Calculated properties

1. the gas-phase dissociative ionization e⁻ + SiEtF → SiF⁺ + C2H5 + 2 e⁻: B2GP-PLYP-D3(BJ)//ωB97X-D3(BJ) (remark: not checked against measurements) E_th (thermochemical, 0 K) 10.28 eV
2. Rh(111) with 4.0 F per nm² on its terrace, etch step *RhF2 + *F → RhF3(g) (the Rh is an adatom, and takes F from the terrace), 0.99 nm² cell: r²SCAN+rVV10 (remark: not checked against measurements; its electronic state is in doubt; r2SCAN+rVV10's magnetism here may be an artefact; the open-shell product is less sure) highest overall barrier between any state and a later state, with the desorption step counted 3.94 eV
3. the reaction Si2Cl6* → SiCl2SiCl3* + Cl* on Si-terminated CoSi2(111) precovered with 2.0 Co(Cp) per nm², 1.49 nm² cell: harmonic transition-state theory on RPBE//rev-vdW-DF2 (remark: the barrier may be too low, as DFT didn't follow the whole path) log10 of the site-normalized backward rate constant in s⁻¹ at unit coverages, 300 °C 3.9, log10 of the reactive sticking probability at 300 °C, assuming no blocking by the layer -16.1
4. a-Si:H supercell of composition H₁₂Si₁₀₈ (hydrogen atomic fraction 10%), one triplet O2 molecule, most stable site in a single supercell, center 2.51 Å from the nearest unperturbed host atom, shortest guest–host distance d(O–H) = 2.53 Å: r²SCAN+rVV10 (remark: not checked against measurements; a learned potential made the glass; the search can miss sites where the gas takes an electron or reacts; for the intact gas, which may also react with the glass; another electronic state may be lower) gas insertion energy E_ins (w.r.t. the free gas, negative for binding) -0.25 eV, ΔZPE of dissolution 0.02 eV
5. wurtzite-structure GaN with 8.33% of its cation sites occupied by Lu, (0001) film, +2% biaxial strain, one Ga₄₄Lu₄N₄₈ SQS, lowest-barrier unconstrained switching path found, 48 f.u.: PBEsol (remark: not checked against measurements) transition-state energy for polarization switching, relative to the initial polar state 92.0 meV per formula unit
6. O vacancy near the interface of SiO₂ on Si₃N₄, depth 0.2 Å in a-Si₃N₄ from interface 1, site with 2 Si bonds, Fermi level at the a-Si₃N₄ valence-band maximum, referenced to O₂ molecules: HISS (remark: one site in one model; the defect moves or rebonds away from this site; not converged with the cell's size; not checked against measurements) E_f (q = +2) 5.18 eV
7. gas-phase reaction BiF2 → BiF + F: PBE0-D3(BJ) initial-state Bi-F bond length for the ligand that is lost 2.004 Å, total Wiberg-Mayer bond order to the dissociating ligand 0.67, relaxed force constant of the dissociating bond 333 N/m, net Bader charge on the leaving group in the reactant -0.69 e, D_e to unrelaxed fragments 410 kJ mol⁻¹
8. hydroxylated (101) face of α-cristobalite SiO₂ with 4.9 OH nm⁻² present as single silanols, band of the Si-O stretch of OH bonded to Hf and Si (mixed with the motion of the slab's own bonds; one mode per cell) at the reacting site after the step O-H* + HfCl4 → O-HfCl3* + HCl, cell covering 1.6 square nanometres: rev-vdW-DF2 (remark: such values missed their lab check in r2SCAN+rVV10; the product may have lower forms; less sure, as it couples to atoms that were held) harmonic frequency 799 cm^-1